At the r2SCAN meta-GGA level, a (010)-oriented TiMo surface (Cmmm, no. 65) (film thickness 6.9 Å) shows an E_vac − E_F of 4.74 eV.
According to r2SCAN meta-GGA, a (111)-oriented diamond cubic Si surface (9.5 Å layer with hydrogen surface passivation) (remark: doubtful: it includes the strain energy of another functional's geometry) has an excess energy per unit surface area vs. the bulk and free H2 molecules of 0.123 J m⁻².
At the DFT (PBEsol) level, a (001)-oriented MnAs surface (Pnma, no. 62) (film thickness 11.9 Å) shows a specific surface energy of 1.66 J m⁻².
At the DFT (PBEsol) level, TaP (P-6m2, no. 187) shows an enthalpy of formation of -1.03 eV/atom.
According to DFT (PBE), oxygen-site fluorine (site 4 of 10) in LaYGeO5 (Pc, no. 7) (1 out of 20) has a cell spin magnetic moment of 1 Bohr magnetons and a maximum atom-resolved spin moment of 0.145 Bohr magnetons.
According to DFT (PBEsol), tin-site antimony in Au5Sn (R32, no. 155) (1 out of 4) has a unit-cell parameter a of 5.082 Å, a unit cell dimension c of 14.41 Å, a doped-site bond distance d_avg, averaged over the 12 nearest neighbours of 2.952 Å and a change in average atomic volume of 0.327 %.
Experiment gives InN (P63mc) an electron affinity of 5.8 eV. At the vdW-DF-cx level, a (110)-oriented InN surface (F-43m, no. 216) (film thickness 14.1 Å) shows a conduction band minimum below the vacuum level of 5.01 eV.
According to r2SCAN+rVV10, a neutral nitrogen vacancy defect in zinc-blende BN (32-atom host supercell) has a cell spin magnetic moment of 1 Bohr magnetons and a maximum atom-resolved spin moment of 0.070 Bohr magnetons.